Within GGA-PBEsol, a neutral N interstitial in Al2NP in R3m (under -1.5% of biaxial strain in the (0001) plane (on the ordered crystal's own axes), 28-atom cell) is found to have a greatest distance moved by any host atom of 1.048 Å.

The neutral hydrogen interstitial in ordered Ge0.625Si0.375 in P3m1 (32-atom cell) was studied in GGA-PBEsol, where its greatest distance moved by any host atom equals 0.479 Å.

Within r²SCAN, the neutral tin self-interstitial in Hf2ZrSnO8 in Fmm2 (24-atom cell) is found to have a greatest distance moved by any host atom of 0.700 Å.

The neutral hydrogen self-interstitial in fluorite-type lutetium dihydride in Fm-3m (24-atom cell) was studied in r²SCAN, where its greatest distance moved by any host atom equals 0.053 Å.